Within DFT (PBEsol), LaO7ScSi2 (C2) (remark: doubtful) is found to have a hole effective mass mh* harmonically averaged over directions of 1.970 m_0.

AuBrCuI (Pmm2) was studied in PBE+U, where its hole effective mass mh* harmonically averaged over directions equals 0.206 m_0.

HfWO5 (Pmn21) (-1.5% uniaxial strain along [100]) was studied in r2SCAN meta-GGA (remark: doubtful), where its hole effective mass mh* harmonically averaged over directions equals 1.644 m_0.

Within DFT (PBEsol), Ba2O9SrTi3 (Cmmm) (at a pressure of 10 GPa) (remark: doubtful) is found to have a hole effective mass mh* harmonically averaged over directions of 1.100 m_0.

In2GaAlS6 (P-6m2) (at 3 GPa) was studied in GLLB-SC, where its hole effective mass mh* harmonically averaged over directions equals 0.958 m_0.

Within rSCAN, Sr2ZrSnO6 (I4/m) (+0.75% biaxial strain in the (001) plane) (remark: doubtful) is found to have a hole effective mass mh* harmonically averaged over directions of 2.181 m_0.

Within DFT (PBE), cubic perovskite CaHfO3 (remark: doubtful) is found to have a hole effective mass mh* harmonically averaged over directions of 1.297 m_0.

Within SCAN, h-BN (remark: doubtful) is found to have a hole effective mass mh* harmonically averaged over directions of 0.951 m_0.